DFT results

GaAl3O6 in R3, +4.5% uniaxial strain along [0001], other dimensions held by PBEsol -> strain energy 22.27 meV per atom, stress along the uniaxial loading direction (positive for tension) 18.00 GPa
In2PAs in P-4m2, -1.5% biaxial strain in the (001) plane by PET-OMAD-S (machine-learned potential) -> strain energy 3.003 meV per atom, ⟨σ∥⟩ (tension positive) -1.212 GPa
ordered W0.5Mo0.5N in Cc, -3% (001) biaxial strain by SevenNet-0 (machine-learned potential) -> strain energy 42.53 meV per atom, ⟨σ∥⟩ (tension positive) -22.51 GPa
ordered Ta1.5Nb0.5VN3 in P321, under biaxial strain of +1.6% in the (0001) plane, other dimensions fixed by PBEsol -> strain energy 12.08 meV per atom, ⟨σ∥⟩ (tension positive) 11.33 GPa